{"formula": "hexagonal Zr₅Sn₃B(0001) slab", "sg": "P6₃/mcm, #193", "xc": "r2SCAN+rVV10", "surface energy γ [J m-2]": 1.89}
{"formula": "orthorhombic POBr₂F (phosphoryl dibromide fluoride)", "sg": "Pnma, #62", "case": "(100) surface plane", "xc": "r2SCAN+rVV10", "surface energy γ [J m-2]": 0.09}
{"formula": "monoclinic BiO₂ (dibismuth tetroxide)", "sg": "C2/c, #15", "case": "(20-1) surface plane", "xc": "r2SCAN+rVV10", "surface energy γ [J m-2]": 1.12}
{"formula": "hexagonal Nb₂Mn₃Ni(0001) slab", "sg": "P6₃/mmc, #194", "xc": "r2SCAN", "surface energy γ [J m-2]": 2.76}
{"formula": "orthorhombic BaYCuTe₃(130) slab", "sg": "Cmcm, #63", "xc": "r2SCAN+rVV10", "surface energy γ [J m-2]": 0.49}
{"formula": "orthorhombic Ti₅Co(100) slab", "sg": "Cmcm, #63", "case": "spin-restricted", "xc": "r2SCAN", "surface energy γ [J m-2]": 2.08}
{"formula": "MoSi2-type Ti₂Zn(103) slab", "xc": "r2SCAN", "surface energy γ [J m-2]": 2.03}
{"formula": "hexagonal CaPt₂B(11-21) slab", "sg": "P6₂22, #180", "xc": "r2SCAN", "surface energy γ [J m-2]": 1.40}
{"formula": "rhombohedral Mn₂Pd₃CuIn₂(11-20) slab", "sg": "R3m, #160", "xc": "r2SCAN", "surface energy γ [J m-2]": 1.21}
{"formula": "hexagonal HgTi₃N₂(20-21) slab", "sg": "P6₃/mmc, #194", "xc": "r2SCAN", "surface energy γ [J m-2]": 1.77}
{"formula": "Mn11Pd21", "sg": "P4/mmm", "case": "(101) surface", "xc": "r2SCAN", "surface energy γ [J m-2]": 1.73}
{"formula": "V8N", "sg": "P42/mnm", "case": "(221) surface", "xc": "r2SCAN", "surface energy γ [J m-2]": 2.84}
{"formula": "V2Mn4Al3", "sg": "P-3m1", "case": "(11-21) surface", "xc": "r2SCAN", "surface energy γ [J m-2]": 2.00}
{"formula": "orthorhombic Zr₃Zn₁₁(010) slab", "sg": "Immm, #71", "xc": "r2SCAN", "surface energy γ [J m-2]": 1.46}
{"formula": "hexagonal Zr₂MnFe₃(21-30) slab", "sg": "P6₃/mmc, #194", "xc": "r2SCAN", "surface energy γ [J m-2]": 2.37}
{"formula": "monoclinic Cd₂Ge₂Sb₃N(10-1) slab", "sg": "C2, #5", "xc": "PBEsol", "surface energy γ [J m-2]": 0.38}
{"formula": "Ag2B2Te3S", "sg": "C2", "case": "(101) surface", "xc": "r2SCAN", "remark": "perhaps lowered by a distortion", "surface energy γ [J m-2]": 0.22}
{"formula": "PbSc3N2", "sg": "P63/mmc", "case": "(0001) surface", "xc": "PBEsol", "surface energy γ [J m-2]": 1.67}
{"formula": "rhombohedral Sc₃AlO₆(21-34) slab", "sg": "R-3, #148", "xc": "PBEsol", "surface energy γ [J m-2]": 1.41}
{"formula": "monoclinic ordered TiGe₀.₇₅Si₀.₂₅(100) slab", "sg": "P2₁/m, #11", "xc": "r2SCAN", "surface energy γ [J m-2]": 1.49}
{"formula": "trigonal CaAs₂O₆(11-22) slab", "sg": "P-31m, #162", "xc": "r2SCAN", "surface energy γ [J m-2]": 0.95}
{"formula": "rhombohedral NaScTe₂(10-11) slab", "sg": "R-3m, #166", "xc": "r2SCAN", "surface energy γ [J m-2]": 0.44}
{"formula": "itsiite (Ba₂CaSi₄B₂O₁₄)", "case": "(110) surface plane", "xc": "r2SCAN", "surface energy γ [J m-2]": 1.21}
{"formula": "hexagonal LaCo₄B(20-21) slab", "sg": "P6/mmm, #191", "xc": "r2SCAN", "surface energy γ [J m-2]": 1.81}
{"formula": "Cs2CoSe2", "sg": "Ibam", "case": "(010) surface", "xc": "r2SCAN", "surface energy γ [J m-2]": 0.13}
{"formula": "Pt3In2", "sg": "P63/mmc", "case": "(10-12) surface", "xc": "r2SCAN", "surface energy γ [J m-2]": 1.30}
{"formula": "Au5Tl", "sg": "P6/mmm", "case": "(21-30) surface", "xc": "r2SCAN", "surface energy γ [J m-2]": 0.66}
{"formula": "eta-trimanganese dinitride(112) slab", "sg": "I4/mmm, #139", "xc": "r2SCAN", "surface energy γ [J m-2]": 1.54}
{"formula": "orthorhombic MgRh₂P(011) slab", "sg": "Pnma, #62", "xc": "r2SCAN", "surface energy γ [J m-2]": 1.30}
{"formula": "cubic Ti₃Zn₂N(210) slab", "sg": "P4₁32, #213", "xc": "PBEsol", "surface energy γ [J m-2]": 2.27}
{"formula": "monoclinic TaS₃ (tantalum trisulphide)", "sg": "C2/m, #12", "case": "(40-1) surface plane", "xc": "r2SCAN+rVV10", "remark": "perhaps lowered by a distortion", "surface energy γ [J m-2]": 0.29}
{"formula": "Cu3AsTe4", "sg": "I-42m", "case": "(213) surface", "xc": "r2SCAN+rVV10", "surface energy γ [J m-2]": 0.48}